Computed values

[r²SCAN] Ni₅Ru₄ in I4/mmm, tetragonal: elastic modulus C33 = 410.5 GPa, elastic modulus C44 = 157.3 GPa, Poisson's ratio (Voigt–Reuss–Hill average) = 0.300, polycrystalline longitudinal sound velocity = 6.301 km s⁻¹, polycrystalline transverse sound velocity = 3.366 km s⁻¹, Debye temperature ΘD from the average sound velocity = 490.0 K
[HSE] SnInNb₄C₂ in P-6m2, hexagonal: elastic modulus C33 = 286.6 GPa, elastic modulus C44 = 111.4 GPa, Poisson's ratio (Voigt–Reuss–Hill average) = 0.257, polycrystalline longitudinal sound velocity = 6.099 km s⁻¹, polycrystalline transverse sound velocity = 3.488 km s⁻¹, Debye temperature ΘD from the average sound velocity = 461.4 K